formula & symmetry & system & method & computed minimum direct energy gap [eV] \\
\hline
B$_2$AsSb & P$\bar{4}$m2 & +2.4% (001) biaxial strain & GW (G₀W₀@PBE) & 1.055 \\